Computed values

- amorphous AlF3, reaction AlBr3* → Al vacancy + AlBr3(g) at a top Al atom (originally bonded to 5 F), 1.39 nm² cell: r2SCAN+rVV10 (remark: not checked against measurements; a state may be metastable; one site of one small amorphous model) desorption energy of the volatile etch product 2.99 eV
- amorphous Al2O3 with 7.2 F per nm², reaction Al(hfac)2* + F* → Al vacancy + AlF(hfac)2(g) at a top Al atom (originally bonded to 2 O and 2 F), 1.11 nm² cell: rev-vdW-DF2//r2SCAN+rVV10 (remark: not checked against measurements; a state may be metastable; crowded by its periodic images; one patch of a glass that a learned potential made; the surface is metastable, as it has a lower form) desorption energy of the volatile etch product 2.34 eV